{"formula": "electron-induced heterolytic cleavage CrO2F → CrO2⁺ + F⁻ in the gas phase", "xc": "CCSD(T)//ωB97X-D3(BJ)", "remark": "not checked against measurements; some of this molecule's thresholds have a large triples correction; spin-contaminated", "thermodynamic threshold (T = 0 K) [eV]": 11.07}
{"formula": "hydroxylated α-Al2O3(0001) (15.3 bridging OH/nm²)", "case": "band of the bend of OH bonded to two Al (the 3rd highest in wavenumber of 3 such; one mode per cell) at the reacting site before the step O-H* + SiMe3(NMe2) → O-SiMe3* + HNMe2, supercell cross-section 1.4 nm²", "xc": "PBEsol", "remark": "such values missed their lab check in r2SCAN+rVV10; less sure, as it couples to atoms that were held", "harmonic vibrational frequency [1/cm]": 736}